Simulation summary

Compound & System & Theory & Remark & E − E_rutile [meV per formula unit] \\
\hline
brookite TiO2 with 2 La for Ti and 1 O vacancy in 8 formula units & lowest arrangement found, stress-free & HSE06 on r2SCAN+rVV10 geometries & the same calculation in r2SCAN+rVV10 missed its lab check; the rutile cell is probably only metastable; the rutile cell is partly reconstructed; the brookite cell is probably only metastable; the brookite cell is partly reconstructed; these methods wrongly put other TiO2 phases below rutile; the brookite cell's phonons weren't tested & -104.5 \\